Computed values

| crystal | space group | method | shear elastic modulus [GPa] | elastic modulus [GPa] | Poisson's ratio | density [g/cc] | bulk modulus of elasticity [GPa] | elastic anisotropy (universal index) |
|---|---|---|---|---|---|---|---|---|
| Sc5HfSb6 | C2/m, #12 | r2SCAN+rVV10 | 45.7 | 115 | 0.25 | 6.31 | 77.6 | 1.1 |
| Sr2Al3 | Fdd2, #43 | DFT (r2SCAN) | 23.2 | 58.0 | 0.25 | 3.04 | 38.6 | 0.63 |